Simulation summary

DFT-PBEsol predicts that Tl2SeI4 [I4/mmm] has a lowest optical-branch frequency at the BZ center (negative for an imaginary mode) of 21.02 cm⁻¹.
DFT-PBEsol gives tetragonal ZnSnBi2 [I-42d] a lowest optical-branch frequency at the BZ center (negative for an imaginary mode) of 25.00 cm⁻¹.
PET-OMat-S (machine-learned potential) gives tetragonal Sc5RhAu4 [P4/mmm] a lowest optical-branch frequency at the BZ center (negative for an imaginary mode) of 37.78 cm⁻¹.
DFT-PBEsol predicts that tetragonal TaMo6 [I4/mmm] has a lowest optical-branch frequency at the BZ center (negative for an imaginary mode) of 84.85 cm⁻¹.
rVV10 gives orthorhombic In2SeS [Imm2] a lowest optical-branch frequency at the BZ center (negative for an imaginary mode) of 16.71 cm⁻¹.
PET-OMat-S (machine-learned potential) gives hexagonal Ni6In2SnSb [P-6m2] a lowest optical-branch frequency at the BZ center (negative for an imaginary mode) of 62.21 cm⁻¹.
DFT-PBEsol predicts that cubic NaCaCoH6 [F-43m] has a lowest optical-branch frequency at the BZ center (negative for an imaginary mode) of 191.1 cm⁻¹, a direction-averaged optical dielectric constant of 4.204, a static refractive index n(0) averaged over directions of 2.050 and an optical birefringence (extraordinary minus ordinary) of 0.000.
DFT-PBEsol predicts that tetragonal Zr4CoPd [P4/mcc] has a lowest optical-branch frequency at the BZ center (negative for an imaginary mode) of 79.21 cm⁻¹.